At the hybrid DFT (HSE06) level, La2Zn17 (R-3m) (r2SCAN structure) shows a ⟨vF⟩ of 8.15 ×10⁵ m/s.

At the HSE06 (partly with r²SCAN force constants) + T-matrix and Boltzmann transport level, Al-site Pd in aluminium nitride (AlN) (1×10^20 uncharged defects per cm³, each with 3 unpaired electrons, mean over directions) (remark: the same calculation in r2SCAN missed its lab check; leaves out scattering by the defect's spin or reorientation) shows a κL (300 K, boundary MFP 20 nm) of 29.2 W/(m·K), a κL (300 K, boundary MFP 100 nm) of 60.1 W/(m·K) and a κL (300 K, boundary MFP 1000 nm) of 91.4 W/(m·K).

At the DFT (r2SCAN) level, Lu,Nb-codoped polar orthorhombic Hf0.5Zr0.5O2 (Pca2₁) with 12.5% Lu and 12.5% Nb on the cation sites (σ = 0, Hf12Zr12Lu4Nb4O64 SQS (one configuration), monodomain, direction 1 = longest axis, direction 3 = +P defined from the fluorite structure) (remark: not checked against measurements) shows a piezoelectric coefficient e33 of -1.53 C m⁻², a piezoelectric coefficient e31 of -2.48 C m⁻², a piezoelectric coefficient e32 of -1.90 C m⁻², a piezoelectric coefficient e15 of -0.40 C m⁻² and a piezoelectric coefficient e24 of 0.75 C m⁻².

According to PBE0-D3(BJ)/SMD//B3LYP-D4, the Si–N bond-breaking reaction between HF2⁻ and a cluster mimicking silicon nitride (Si(NH2)2F-NHSiH3) under aqueous conditions (with 2 extra explicit water molecules and 1 M etchant, via an associative route) (remark: this method missed its lab check; the change with temperature is unreliable; probably overstates the barrier, as another protonated group would leave first; ωB97M-V's Si-N barriers are far below those from measured etch rates) has a log10(k_Eyring/s⁻¹) per bond at 80 °C with 1 mol/L etchant of 3.4.